First-principles data

| compound | symmetry | system | theory | remark | energy relative to the Cm order with 46% unlike pairs [meV/atom] |
|---|---|---|---|---|---|
| InGaAl2Sb4 | P1 | P1 order with 50% unlike pairs | PBEsol | doubtful: it includes the strain energy of another functional's geometry | 0.625 |
| In2GaAlP4 | P1 | ordered, space group P1, 58% unlike pairs | PBEsol | - | -10.65 |